Calculations on the bismuth manganese rhodium selenide BiMnRhSe$_4$ (Pnma) with r2SCAN+rVV10 yield a formation energy of -0.5 eV per atom.
Calculations on Ba3 Ca1 Ge1 N4 (P2$_1$/c) with r2SCAN yield a net magnetic moment of 0.0 μB per atom.
Calculations on the sodium nickel aluminum oxide Na$_2$NiAlO$_4$ (Imma) with r2SCAN yield a bulk modulus of 153 GPa.
With r2SCAN, we obtain for intermetallic VWNi$_2$ (P$\bar{1}$) a volume of 12 Å³ per atom.
Calculations on intermetallic V$_9$In$_2$Bi (P$\bar{3}$c1) with r2SCAN yield a bulk modulus of 106 GPa.
Calculations on the barium bismuth cobalt oxide Ba$_2$BiCoO$_5$ (I4/mmm) with r2SCAN+U yield a largest atomic moment of 1.99 μB, a magnetisation of 0.00 T and a lead of parallel spins over the best other order of -21 meV per magnetic atom.
Calculations on Cd1 N2 Si1(110) (Pna2$_1$) with r2SCAN (remark: may be polar) yield a surface energy of 1.9 J/m².
Calculations on the manganese copper phosphide MnCuP (P$\bar{6}$2m) with r2SCAN yield a net magnetic moment of 0.0 μB per atom.